Computed values

crystal  symmetry  system  functional  distance from Sc to its nearest atom (at the core) [Å]  Löwdin charge of Sc (at the core) [e]  distance of its best site from the core's centre [Å]  excess Voronoi volume of its best site in the clean core [%]
gold (Au)  #225  Sc on Au's site at the 1/2⟨110⟩ 60° dislocation, b = 1/2⟨110⟩, line direction ⟨110⟩, slip plane (111), defect spacing of 8.7 Å along the line  PBEsol  2.82  0.21  2.9  3.0